Simulation summary

TiSi2C3 (Pmm2) by PBEsol → VRH shear modulus G 87.25 GPa, polycrystalline Young's modulus (Hill) 228.4 GPa, VRH Poisson's ratio 0.309, longitudinal sound velocity v$_l$ (polycrystalline) 9.544 km s⁻¹, polycrystalline transverse sound velocity 5.016 km s⁻¹
Rh2CuAl3 (P-3m1) by PET-OMat-S (machine-learned potential) (remark: without LO-TO splitting) → ω$_{max}$(Γ) 308 cm^-1
Mg$_2$ZnCdO$_4$ (I-4, no. 82) by LDA → average volume per atom 12.5 Å3/atom
In$_3$Al$_2$GaN$_6$ (C2/m, no. 12) by r2SCAN (remark: doubtful) → electron effective mass m* 0.31 m0
SrInBi (P3m1) by r2SCAN (remark: without LO-TO splitting) → ω$_{max}$(Γ) 124 cm^-1
Zn7S6Te (Imm2) by HSE06 → highest Gamma-point phonon wavenumber of the calculated cell 334.3 cm^-1
Hf$_3$GeO$_8$ (P-43m, no. 215) by DD-RSH-CAM → calculated lowest direct bandgap 7.171 eV
RuCu$_7$ (Fm-3m, no. 225) by PBEsol → average volume per atom 11.7 Å3/atom
Ba2GaSbO6 (Fm-3m) by B3PW91 → calculated lowest direct bandgap 2.264 eV
Mn2Si2Y (I4/mmm, #139) by r2SCAN → DOS within ~0.2 eV of E$_F$ 0.540 states/eV per atom, spin polarization around the Fermi energy -31.31 %, largest local spin magnetic moment μ$_{spin}$ 2.466 μB [lab value: ordered moment = 2.4 μB (for Mn)]
BaPdHgIn (R3m) by LDA → DOS within ~0.2 eV of E$_F$ 0.534 states/eV per atom, average v$_F$ 5.113 10⁵ m/s
CsKNa2Te2 (P4mm) by PBEsol → single-crystal elastic constant C13 13.56 GPa, single-crystal elastic constant C33 24.43 GPa, single-crystal elastic constant C44 6.40 GPa, VRH Poisson's ratio 0.300, longitudinal sound velocity v$_l$ (polycrystalline) 2.794 km s⁻¹, polycrystalline transverse sound velocity 1.493 km s⁻¹
ZrIr$_2$Ga (I4/mmm, no. 139) by PBEsol → DOS within ~0.4 eV of E$_F$ 0.271 states/eV per atom, highest Gamma-point phonon wavenumber of the calculated cell 273.5 cm^-1
Cs$_4$BeAs$_2$ (R-3m, no. 166), lattice parameters set to Cs$_4$BeP$_2$ values by r2SCAN+D3(BJ)-ATM → wavenumber of the lowest-lying optical phonon at the Brillouin zone centre (negative if imaginary) 30.48 cm^-1, average ε$_∞$ 4.738, zero-frequency electronic refractive index (directional average) 2.177
LiScO2 (I-42d) by r2SCAN+D3(BJ) → formation energy from the elements -3.08 eV atom⁻¹
SrIrNiP$_2$ (I-4m2, no. 119), lattice parameters set to CaIrNiP$_2$ values by PBEsol → DOS within ~0.2 eV of E$_F$ 0.650 states/eV per atom, intraband plasma frequency ω$_p$ (isotropic average) 3.368 eV, ab-plane unscreened plasma frequency 2.862 eV, intraband plasma energy for polarisation parallel to the c axis 4.199 eV, (ρλ)_avg over directions 16.13 10⁻¹⁶ Ω m², resistivity–mean free path product in the basal plane 19.75 10⁻¹⁶ Ω m²
CsZnP (P6$_3$/mmc, no. 194) by PBEsol → direction-averaged hole mass m$_h$ (harmonic mean) 0.187 m0, VRH shear modulus G 26.11 GPa, polycrystalline Young's modulus (Hill) 63.87 GPa, single-crystal elastic constant C11 99.32 GPa, single-crystal elastic constant C12 28.84 GPa
Ba$_2$Zn$_2$SiGe (P-6m2, no. 187) by r2SCAN+SOC → calculated E$_g$ 0.00 eV
Ta$_3$VO$_{10}$ (P1, no. 1) by HSE06 → formation energy from the elements -2.74 eV atom⁻¹
SrPdSb (P-6m2, no. 187), +3% strain along [1-100], no Poisson relaxation by r2SCAN-L → DOS within ~0.2 eV of E$_F$ 0.549 states/eV per atom, average v$_F$ 5.561 10⁵ m/s, uniaxial stress (tension positive) 3.420 GPa
TlInMo2O8 (P-3m1) by TASK (remark: doubtful) → electron effective mass m* 3.13 m0
MgZn$_4$SeS$_2$Te$_2$ (Cm, no. 8) by SevenNet-0 (machine-learned potential) → bulk modulus K 50 GPa
BaFe$_2$PAs (I4mm, no. 107) by PBEsol → DOS within ~0.2 eV of E$_F$ 0.579 states/eV per atom, VRH shear modulus G 54.45 GPa, polycrystalline Young's modulus (Hill) 136.6 GPa, single-crystal elastic constant C11 184.1 GPa, single-crystal elastic constant C12 61.30 GPa, single-crystal elastic constant C13 65.97 GPa
AgGa$_2$AsTe$_2$ (I-4m2, no. 119) by HSE06 → calculated E$_g$ 0.72 eV